crystal, symmetry, system, theory, result
tantalum chromium nitride (TaCr5N6), "P-6m2, no. 187", +3% biaxial strain in the (0001) plane, MACE-MPA-0 (machine-learned potential), "energy relative to the unstrained cell 21.55 meV/atom; mean in-plane stress, positive in tension 12.96 GPa"
ordered In0.5Ga0.25Al0.25P, "R3m, no. 160", +2.4% uniaxial strain along [11-20], GFN1-xTB (tight binding), "energy relative to the unstrained cell 3.350 meV/atom; uniaxial stress, positive in tension 1.900 GPa"